crystal & system & method & remark & electron Schottky barrier shift (positive if the effective work function rises) [eV] \\
\hline
interstitial C in a stack of monoclinic HfO2(010) between TiN(001) electrodes with 7.5 more O per nm² & 0.7 Å from the electrode's outer plane at interface 1, 9.4×10¹³ per cm² & LAK & one site in one model; another form of the defect shifts it differently; only its sign was checked against measurements & 0.02 \\